Simulation summary

We ran r2SCAN on YTiSn (space group P4/nmm) and found that its field gradient Vzz (Y) is -3.06 ×10²¹ V/m², its field gradient's asymmetry (Y) is 0.00, its field gradient Vzz (Ti) is -0.09 ×10²¹ V/m², its field gradient's asymmetry (Ti) is 0.00, its quadrupole coupling size (Ti) is 0.513 MHz and its highest NQR line (Ti) is 0.110 MHz. When K3Tl2InO6 (space group C2/m) is calculated with r2SCAN, the mean electron effective mass is 0.34 electron masses. When Cs2InCmI6 (space group Fm-3m) is calculated with r2SCAN+rVV10, the electron density of states mass is 16 m_e, the effective density of conduction states at 300 K is 1.6e+21 per cm³, the distance to the next conduction band of its spin is 0.06 eV, the distance to the conduction bottom of the other spin is 0.53 eV, the hole mass is 0.37 m_e and the hole density of states mass is 0.55 m_e. We ran r2SCAN on americium disilicide (AmSi2) (space group I41/amd) and found that its nearest neighbours (Si–Si) is 2.31 Å and its nearest neighbours (Am–Si) is 3.08 Å.